We ran GGA-PBEsol on HfTa2Nb2C5 (space group P-1) (P-1 order) and found that its mass density is 11.66 g/cc, its average nearest-neighbor distance is 2.217 Å, its lattice constant a is 5.479 Å, its b is 5.481 Å and its unit cell dimension c is 8.368 Å.